With GGA-PBEsol, we obtain for gallium incorporated on the palladium sublattice (Ga_Pd) (site 2 of 2) in palladium pyrophosphate [C2/c] (1 in 8) a computed gap between filled and empty levels of 0.000 eV.
Calculations on the (11-20) surface of BaPdZnAl [R3m] (6.5 Å film) with HSE yield a density of states within about 0.2 eV of the Fermi level of 0.349 states/eV per atom.
Calculations on neutral carbon on the nitrogen site (C_N) (site 3 of 5) in Hf4Ti2CN5 [P1] (24-atom cell, from the pure elements) with SCAN+rVV10 (remark: doubtful: it includes the strain energy of another functional's geometry) yield a formation energy of 1.50 eV.
With r²SCAN, we obtain for a neutral missing antimony atom (v_Sb) (site 1 of 2) in GaAl5As4Sb2 [P3m1] (48-atom cell) a mean outward shift of the defect site's first shell of neighbours of -0.212 Å and a largest shift of a host atom of 0.460 Å.
With r²SCAN, we obtain for CeAu4Zn2 [I4/mmm] a formation energy of -0.55 eV per atom.
With sX-LDA, we obtain for the (0001) face of magnesium boron nitride [P63/m] (11.2 Å film) a computed band gap of 2.57 eV.
With AM05, we obtain for a (0001) film of Mn2Bi3 (about 9 Å thick) a net magnetic moment of 1.30 μB per atom.
Calculations on Mg2MnGaN4 [Pmn21] with r²SCAN yield a largest spin moment on one atom of 1.708 μB.